SmSI (space group R-3m) by r2SCAN → electron band mass 1.43 m_e
Sr2BiSbO6 (space group P21/c, no. 14) by r2SCAN → electron band mass 0.48 m_e
TlI-type tin monosulfide by HSE06 with spin-orbit coupling where it matters → electron band mass 0.21 m_e [measured: SnS (orthorhombic, Pnma): electron mass 0.45 m_e (density-of-states)]
Cs2TlSbBr6 (space group Fm-3m, no. 225) by r2SCAN → electron band mass 0.31 m_e
AuAlTe2 (space group Ibam) by r2SCAN+D4 → electron band mass 0.27 m_e
RbHf2N3 (space group I4/mmm, no. 139) by r2SCAN → electron band mass 0.32 m_e
Sc3Ga5O12 (space group Pc, no. 7) by r2SCAN → electron band mass 0.41 m_e
ordered SiI0.5Br0.5 (space group P3m1, no. 156) by r2SCAN+rVV10 → electron band mass 0.32 m_e
Sr2GaSbO6 (space group I4/m, no. 87) by r2SCAN → electron band mass 0.31 m_e
ordered GeTe0.25Se0.75 (space group P3m1, no. 156) by r2SCAN+D4 → electron band mass 0.32 m_e
In3SCl (space group R3c) by r2SCAN+rVV10 → electron band mass 0.45 m_e
demicheleite-(I) (bismuth sulfoiodide) by r2SCAN → electron band mass 0.41 m_e
RbCa2Ta3O10 (space group P4/mmm) by r2SCAN → electron band mass 0.45 m_e
Tl2NiSiS4 (space group I4/mcm) by r2SCAN+rVV10 → electron band mass 0.36 m_e
GaBN2 (space group R-3m, no. 166) by r2SCAN → electron band mass 0.51 m_e
ordered Sr0.5Ca0.5TeO3 (space group P21/c, no. 14) by r2SCAN → electron band mass 1.78 m_e
ordered AgI0.75Cl0.25 (space group Pm-3m, no. 221) by r2SCAN+rVV10 → electron band mass 0.31 m_e
AlGeS3 (space group R-3, no. 148) by r2SCAN+rVV10 → electron band mass 0.62 m_e
Li2BaSrSb2 (space group P63/mmc) by r2SCAN+rVV10 → electron band mass 0.69 m_e
MgMnBr5 (space group P1, no. 1) by r2SCAN+rVV10 → electron band mass 2.94 m_e
zirconium trisulfide (space group P21/m, no. 11) by r2SCAN+rVV10 → electron band mass 0.83 m_e
CuGe2P3 (space group Cmc21, no. 36) by r2SCAN → electron band mass 0.32 m_e
ordered InSe0.5S0.5 (space group R3m, no. 160) by r2SCAN+rVV10 → electron band mass 0.16 m_e
K2PtS2 (space group Immm, no. 71) by r2SCAN+rVV10 → electron band mass 0.70 m_e
ZrIBr (space group Pnma) by r2SCAN → electron band mass 1.08 m_e
silver bismuth sulfide (space group R-3m, no. 166) by r2SCAN+rVV10 → electron band mass 0.27 m_e
Li3YN2 (space group P-3m1, no. 164) by r2SCAN → electron band mass 0.51 m_e
LiCr2SbO6 (space group R3, no. 146) by r2SCAN+U → electron band mass 1.82 m_e
α-NaFeO2-type SrHfN2 (space group R-3m) by r2SCAN+rVV10 → electron band mass 0.28 m_e
AgSeF5 (space group Fmm2) by r2SCAN → electron band mass 3.92 m_e
OsGaAl (space group P4/nmm, no. 129) by r2SCAN+rVV10 → electron band mass 0.55 m_e
BiI3-type vanadium(III) bromide by r2SCAN+rVV10 → electron band mass 10.23 m_e